Simulation summary

Formula	Symmetry	System	Functional	Remark	Result
beta-Ag2Te	P21/c	-	rSCAN	-	D(E) averaged from about 0.4 eV below to about 0.4 eV above EF 0.041 states/eV per atom
ReTe2	Pa-3	-	rev-vdW-DF2	doubtful	D(E) averaged from about 0.4 eV below to about 0.4 eV above EF 1.024 states/eV per atom
CaCl2-type VO2	-	-	DFT-PBEsol	-	D(E) averaged from about 0.4 eV below to about 0.4 eV above EF 0.538 states/eV per atom; spin polarisation in the vicinity of the Fermi level 71.51 %; highest spin moment of any atom 1.016 Bohr magnetons; energy relative to the Pnma phase -37.76 meV atom⁻¹
Ti5Sn3	P63/mcm	-2.4% biaxial strain in the (0001) plane	DFT-PBE	-	D(E) averaged from about 0.4 eV below to about 0.4 eV above EF 0.958 states/eV per atom; strain energy per atom 21.06 meV atom⁻¹; direction-averaged in-plane stress σip (positive for tension) -7.347 GPa
MnCrPGe	Cm, monoclinic	[100] axis strained uniaxially by -2%	DFT-PBEsol	doubtful	D(E) averaged from about 0.4 eV below to about 0.4 eV above EF 0.741 states/eV per atom; highest spin moment of any atom 1.478 Bohr magnetons; strain energy per atom 3.013 meV atom⁻¹; σ (uniaxial, tension positive) -3.908 GPa
Chevrel-phase Mo6BaS8	-	-	TPSS	-	D(E) averaged from about 0.4 eV below to about 0.4 eV above EF 0.484 states/eV per atom
RbFe2S3 (rubidium iron sulfide)	Cmcm, orthorhombic	-	DFT-r2SCAN	-	D(E) averaged from about 0.4 eV below to about 0.4 eV above EF 0.571 states/eV per atom; spin polarisation in the vicinity of the Fermi level 45.13 %; highest spin moment of any atom 2.275 Bohr magnetons
W3ReTe8 (tungsten rhenium telluride)	P-6m2, hexagonal	P = 1.5 GPa	DFT (LDA)	doubtful	D(E) averaged from about 0.4 eV below to about 0.4 eV above EF 0.295 states/eV per atom
Sn2CdSe2Te	C2, monoclinic	C2-ordered, unlike-pair fraction 50%	WC	-	D(E) averaged from about 0.4 eV below to about 0.4 eV above EF 0.172 states/eV per atom
Sn3ReS6Se2	P3m1	-	vdW-DF-cx	-	D(E) averaged from about 0.4 eV below to about 0.4 eV above EF 0.283 states/eV per atom
WMo2N3 (tungsten molybdenum nitride)	P-3m1, trigonal	biaxial ε∥ = +0.8%, (0001) plane	vdW-DF-cx	-	D(E) averaged from about 0.4 eV below to about 0.4 eV above EF 0.465 states/eV per atom
HfVO4 (hafnium vanadium oxide)	P-421m, tetragonal	+2% biaxial strain in (001), no Poisson relaxation	DFT-PBEsol	-	D(E) averaged from about 0.4 eV below to about 0.4 eV above EF 0.376 states/eV per atom; spin polarisation in the vicinity of the Fermi level 96.43 %; highest spin moment of any atom 0.992 Bohr magnetons; strain energy per atom 12.41 meV atom⁻¹; direction-averaged in-plane stress σip (positive for tension) 8.735 GPa
Hf-Nb-Fe compound Hf3NbFe8	P3m1, trigonal	-	DFT-PBE	-	D(E) averaged from about 0.4 eV below to about 0.4 eV above EF 1.025 states/eV per atom; spin polarisation in the vicinity of the Fermi level -8.46 %; highest spin moment of any atom 1.761 Bohr magnetons
HfWSi4 (hafnium tungsten silicide)	P2/c, monoclinic	-	DFT-r2SCAN	-	D(E) averaged from about 0.4 eV below to about 0.4 eV above EF 0.280 states/eV per atom
LiCuZr4S8 (lithium copper zirconium sulfide)	F-43m, cubic	-	DFT-r2SCAN	doubtful	D(E) averaged from about 0.4 eV below to about 0.4 eV above EF 0.376 states/eV per atom
Sn6C5Ge	P3m1	-	revTPSS	-	D(E) averaged from about 0.4 eV below to about 0.4 eV above EF 0.157 states/eV per atom